Computed values

formula & space group & case & functional & remark & result \\
\hline
CsNa2LaBr6 & R3 & - & DFT (PBEsol) & - & volume 35.3 Å3/atom \\
trigonal CaMg$_2$Bi$_2$ & No. 164 & - & SCAN0 & - & calculated bandgap energy 1.73 eV \\
MnNiCu2 & I4/mmm & - & HISS & - & electronic density of states near the Fermi level (within about 0.2 eV) 0.205 states/eV per atom; DOS spin polarization near E$_F$ 2.06 %; largest on-site spin moment 4.287 μ_B \\
orthorhombic VIr & - & ε = -1.5% along [100], all other strain components zero & r2SCAN meta-GGA & without LO-TO splitting & highest-frequency Γ mode without LO–TO splitting 366 cm⁻¹ \\